Simulation summary

ordered Sc<sub>0.5</sub>In<sub>0.5</sub>N [No. 123] / r2SCAN / C<sub>33</sub>: 317.3 GPa / C<sub>44</sub>: 140.7 GPa / isotropic Poisson ratio (VRH): 0.236 / polycrystalline P-wave velocity: 7.548 km s⁻¹ / shear sound speed (polycrystalline): 4.435 km s⁻¹ / Debye temperature from elastic constants: 637.2 K
TiSiO<sub>4</sub> [No. 186] / r2SCAN / atomic volume: 20 Å³ per atom
Sn2PbSi [P-4m2], on the lattice of Sn2GeSi / TPSS (remark: doubtful) / N(E) within ~0.2 eV of E<sub>F</sub>: 0.076 states/eV per atom
YSc<sub>2</sub>InN<sub>4</sub> [No. 8] / PBEsol / atomic volume: 12 Å³ per atom
MgGd<sub>3</sub>AlS<sub>7</sub> [No. 173] / PBE+U / formation energy from the elements: -2.0 eV per atom
CuGaW<sub>2</sub>O<sub>8</sub> [No. 3], +0.5% isotropic strain within the (010) plane / PBE / atomic volume: 11 Å³ per atom
ordered Cd<sub>0.5</sub>Zn<sub>0.5</sub>Se<sub>0.5</sub>Te<sub>0.5</sub> [No. 6], +1% isotropic strain within the (001) plane / HSE06@PBE / computed band gap E<sub>g</sub>: 1.3 eV
InSb [No. 123], under an applied pressure of 1.5 GPa / PBEsol / N(E) within ~0.2 eV of E<sub>F</sub>: 0.519 states/eV per atom / mean Fermi velocity ⟨v<sub>F</sub>⟩: 11.04 10⁵ m/s
SrPbTi<sub>2</sub>O<sub>6</sub> [No. 107], ε_[001] = -2.25%, uniaxial / PBEsol (remark: doubtful) / longest Ti bond length in the first coordination shell: 2.059 angstrom
cubic diamond (C), ε_[001] = -2%, uniaxial / HSE06@PBE / computed direct band gap: 6.535 eV; vs observed: unstrained C (diamond, Fd-3m): smallest direct gap 7.4 eV (single crystal, 300 K, type IIa, optical)
YO [No. 216], biaxially strained by +2% in the (110) plane, cell otherwise fixed / optB88-vdW / N(E) within ~0.2 eV of E<sub>F</sub>: 0.806 states/eV per atom / mean Fermi velocity ⟨v<sub>F</sub>⟩: 3.744 10⁵ m/s
ordered Ge<sub>0.75</sub>Si<sub>1.25</sub>C [No. 156], under an applied pressure of 3 GPa / LDA (remark: doubtful: the k-mesh, or the interpolation on it, may be too coarse) / N(E) within ~0.4 eV of E<sub>F</sub>: 0.243 states/eV per atom